Simulation summary

dissociation step *CH<sub>3</sub>NH → *CH<sub>3</sub> + *NH on the (110) facet of RuAl terminated by both Al and Ru by rev-vdW-DF2 -> C-N bond length in the transition state (breaking bond) 1.94 angstrom, TS imaginary mode frequency with a frozen slab (absolute value) 637 cm^-1, q<sub>ads</sub>(TS), net Bader charge -0.79 e, ΔE<sub>ZPE</sub>‡ for the forward reaction -0.14 eV
threefold-coordinated Si atom with one dangling bond and three Si neighbours, near the interface between HfO<sub>2</sub> and Si(001), 0.6 Å into the Si from interface 1, the upper (001) face of Si against HfO2, total charge 0, reaction: Si-H + HF → Si-F + H2 by r2SCAN+rVV10 (remark: one path at one site in one model; not checked against measurements) -> ΔE‡ (forward) 1.18 eV, barrier height for the reverse reaction 1.58 eV, energy of the final state relative to the initial state -0.40 eV
TiN(001)/m-HfO<sub>2</sub>(010)/TiN(001) stack with 7.5 extra O atoms per nm², added O atom (bonded to 5 Ti at 2.09 to 2.23 Å; 2.4 Å into the electrode from the electrode's outer plane) at interstitial O (2.4 Å into the electrode from the electrode's outer plane) in a stack by r2SCAN ΔSCF (remark: atoms' shifts narrowly missed their lab check; one small model of the interface; includes a wider rearrangement of the stack) -> O 1s BE (vs. E<sub>F</sub>, calibrated to one measured line) 530.87 eV
O(2×2)/Ru(0001) surface with hcp-site O at 1/4 ML coverage, Cl atom (in Cl3Si; bonded to Si; Cl-Si 2.02 Å) of the adsorbed product of the step Si2Cl6 → SiCl3* + SiCl3* (SiCl3 = trichlorosilyl), at a coverage of 0.99/nm² by RPBE ΔSCF on r2SCAN+rVV10 geometries (remark: not checked against measurements; the product may have lower forms) -> Cl 2p3/2 BE shift (after adding the work function of the surface without adsorbates, reference: Cl attached to Si in Si<sub>2</sub>Cl<sub>6</sub> vapor) -1.17 eV
planar-constrained hexagonal h-Al<sub>0.75</sub>Sc<sub>0.25</sub>N doped with Zr on 6.25% of cation sites and charge-balanced by 2.08% cation vacancies, in-plane lattice fixed to that of wurtzite (0001) at -3% biaxial strain, one Al<sub>32</sub>Sc<sub>12</sub>Zr<sub>3</sub>N<sub>48</sub> special quasirandom structure by r2SCAN+rVV10 -> effective number of nearest neighbors of Al 3.2, d<sub>mean</sub>(Al), bond length 1.795 angstrom, effective number of nearest neighbors of Sc 3.9, d<sub>mean</sub>(Sc), bond length 2.007 angstrom, effective number of nearest neighbors of Zr 4.2, d<sub>mean</sub>(Zr), bond length 2.019 angstrom
amorphous Si<sub>44</sub>O<sub>66</sub> cell representing SiOₓ at x = 1.5, one NH3 molecule, at the migration bottleneck of one glass model, centred 2.77 Å from the nearest atom before gas insertion, tightest contact 2.32 Å from guest H to host O by r2SCAN+rVV10 (remark: not checked against measurements; the glass is a bond-switching model; for the intact gas, which may also react with the glass; the gas only turns or shifts at the saddle; one of the path's saddles is unconfirmed, so the barrier may be too low) -> energy barrier for permeation from the gas phase to the highest saddle point on the most favourable path through the glass -0.02 eV, diffusion barrier (highest point on the lowest-barrier path through the glass, relative to the lowest-energy site) 0.74 eV, ZPE correction to the permeation barrier 0.06 eV
Ir(acac)(CO)<sub>2</sub>(g) + CH<sub>3</sub>SH(g) → Ir(CH<sub>3</sub>S)(CO)<sub>2</sub>(g) + Hacac(g), Hacac: acetylacetone (enol), acac: acetylacetonate by PBE0-D3(BJ)//ωB97X-D3(BJ) (remark: the same calculation in ωB97M-V missed its lab check on activation energies; the saddle lies below the separated products; part of the path wasn't followed, so the barrier may be higher) -> ΔH‡(298 K) relative to separated reactants on the singlet surface 12.9 kJ mol⁻¹
amorphous In-Ga-Zn-O (In:Ga:Zn = 2:3:1), O atom (neighbours Ga at 1.88 Å (which has 5 O), Zn at 1.97 Å (4 O), Zn at 2.01 Å (4 O), Ga at 2.06 Å (5 O)), non-defective cell, melt-quench realization 5, spectrum broadened by 1 eV, photon energies calibrated using the experimental ZnO peak by r2SCAN with half a core hole (remark: not checked against measurements; a learned potential made the glass) -> O K-edge XANES peak height (absolute cross section, peak 1 of 4) 1.25 Mb, oxygen K-edge photoabsorption cross section at peak 2 of 4 1.09 Mb, O K-edge XANES intensity at the top of peak 3 of 4 (as a cross section) 0.78 Mb, O K-edge absorption cross section at the 4th of 4 peaks 0.58 Mb